Computed values

[r²SCAN] tetragonal CoNiPt₂Ti₂Zn₂ (P-4m2): electrons per atom (filled shells, Ti 3d) = 3.0, band centre from the Fermi level (filled shells, Ti 3d) = -2.62 eV, electrons per atom (filled shells, Co 3d) = 7.9, band centre from the Fermi level (filled shells, Co 3d) = -2.32 eV, electrons per atom (filled shells, Ni 3d) = 8.9, band centre from the Fermi level (filled shells, Ni 3d) = -1.91 eV
[r²SCAN] tetragonal La-Ag-Ga-Al compound La₂AgGa₃Al₄ (P-4m2): electrons per atom (filled shells, La 5d) = 2.2, band centre from the Fermi level (filled shells, La 5d) = -2.46 eV, electrons per atom (filled shells, La 4f) = 0.2, band centre from the Fermi level (filled shells, La 4f) = -1.65 eV, electrons per atom (filled shells, Ag 4d) = 9.7, band centre from the Fermi level (filled shells, Ag 4d) = -5.78 eV
[r²SCAN] orthorhombic Y-Sc-Cu compound YSc₂Cu (Pnma): electrons per atom (filled shells, Y 4d) = 2.3, band centre from the Fermi level (filled shells, Y 4d) = -1.26 eV, electrons per atom (filled shells, Sc 3d) = 1.8, band centre from the Fermi level (filled shells, Sc 3d) = -1.03 eV, electrons per atom (filled shells, Cu 3d) = 9.6, band centre from the Fermi level (filled shells, Cu 3d) = -3.48 eV
[r²SCAN] hexagonal lead hexaaluminate (PbAl₁₂O₁₉) (P6₃/mmc): electrons per atom (filled shells, Pb 6s) = 1.8, band centre from the valence band top (filled shells, Pb 6s) = -4.76 eV, electrons per atom (filled shells, Pb 6p) = 0.8, band centre from the valence band top (filled shells, Pb 6p) = -2.80 eV, electrons per atom (filled shells, Al 3p) = 0.7, band centre from the valence band top (filled shells, Al 3p) = -4.52 eV
[r²SCAN+U] monoclinic lanthanum cobalt titanium oxide La₂CoTiO₆ (P2₁/c): electrons per atom (filled shells, Ti 3d) = 1.9, band centre from the valence band top (filled shells, Ti 3d) = -3.61 eV, electrons per atom (filled shells, O 2p) = 4.9, band centre from the valence band top (filled shells, O 2p) = -2.71 eV
[r²SCAN] tetragonal Sm-Ni-In compound SmNi₉In₂ (P4/mbm): electrons per atom (filled shells, In 5p) = 2.5, band centre from the Fermi level (filled shells, In 5p) = -3.92 eV
[r²SCAN+U] Ba2CuMgCr2F14 (C2/c): electrons per atom (filled shells, Ba 5p) = 6.0, band centre from the valence band top (filled shells, Ba 5p) = -10.28 eV, electrons per atom (filled shells, Cu 3d) = 9.1, band centre from the valence band top (filled shells, Cu 3d) = -3.38 eV, electrons per atom (filled shells, Cr 3d) = 3.9, band centre from the valence band top (filled shells, Cr 3d) = -2.05 eV
[r²SCAN] orthorhombic La-Ag-In compound LaAg₆In₆ (Immm): electrons per atom (filled shells, In 5s) = 1.2, band centre from the Fermi level (filled shells, In 5s) = -5.61 eV, electrons per atom (filled shells, In 5p) = 2.2, band centre from the Fermi level (filled shells, In 5p) = -3.13 eV
[r²SCAN] rhombohedral calcium lead zirconium oxide Ca₂PbZrO₆ (R3): electrons per atom (filled shells, Pb 6s) = 1.0, band centre from the valence band top (filled shells, Pb 6s) = -6.61 eV, electrons per atom (filled shells, Pb 6p) = 0.9, band centre from the valence band top (filled shells, Pb 6p) = -3.04 eV, electrons per atom (filled shells, Zr 4d) = 1.8, band centre from the valence band top (filled shells, Zr 4d) = -2.36 eV
[r²SCAN+rVV10] rhombohedral AuCl₃Cs₈I₄ (R-3m): electrons per atom (filled shells, Cl 3p) = 5.8, band centre from the valence band top (filled shells, Cl 3p) = -1.67 eV
[r²SCAN] rhombohedral lanthanum copper fluoride LaCuF₆ (R-3): electrons per atom (filled shells, La 5d) = 0.8, band centre from the valence band top (filled shells, La 5d) = -2.25 eV, electrons per atom (filled shells, La 4f) = 0.2, band centre from the valence band top (filled shells, La 4f) = -1.43 eV, electrons per atom (filled shells, Cu 3d) = 8.6, band centre from the valence band top (filled shells, Cu 3d) = -3.03 eV
[r²SCAN+U] triclinic AsBiNiO₅ (P-1): electrons per atom (filled shells, Bi 6s) = 1.7, band centre from the valence band top (filled shells, Bi 6s) = -8.21 eV, electrons per atom (filled shells, Bi 6p) = 1.4, band centre from the valence band top (filled shells, Bi 6p) = -3.61 eV, electrons per atom (filled shells, Ni 3d) = 8.2, band centre from the valence band top (filled shells, Ni 3d) = -2.30 eV
[r²SCAN+U] orthorhombic rubidium plutonium bromide RbPuBr₃ (Pnma): electrons per atom (filled shells, Rb 4p) = 6.0, band centre from the valence band top (filled shells, Rb 4p) = -12.92 eV, electrons per atom (filled shells, Pu 6d) = 1.1, electrons per atom (filled shells, Pu 5f) = 6.0, band centre from the valence band top (filled shells, Pu 5f) = -0.46 eV, electrons per atom (filled shells, Br 4p) = 5.5
[r²SCAN] tetragonal Ca-Ag-In compound Ca₆AgIn (I4/mmm): electrons per atom (filled shells, Ag 4d) = 9.9, band centre from the Fermi level (filled shells, Ag 4d) = -4.69 eV, electrons per atom (filled shells, In 5s) = 1.7, band centre from the Fermi level (filled shells, In 5s) = -5.27 eV, electrons per atom (filled shells, In 5p) = 3.6, band centre from the Fermi level (filled shells, In 5p) = -1.26 eV
[r²SCAN+rVV10] orthorhombic Ra-Mg-Bi compound Ra₂MgBi₂ (Ibam): electrons per atom (filled shells, Bi 6s) = 1.9, band centre from the valence band top (filled shells, Bi 6s) = -9.84 eV, electrons per atom (filled shells, Bi 6p) = 4.9, band centre from the valence band top (filled shells, Bi 6p) = -1.34 eV
[r²SCAN+rVV10] monoclinic C₅H₇Cl₂NO₂ (P2₁/c): electrons per atom (filled shells, C 2p) = 2.6, band centre from the valence band top (filled shells, C 2p) = -5.20 eV, electrons per atom (filled shells, H 1s) = 0.5, band centre from the valence band top (filled shells, H 1s) = -6.47 eV, electrons per atom (filled shells, O 2p) = 4.8, band centre from the valence band top (filled shells, O 2p) = -4.45 eV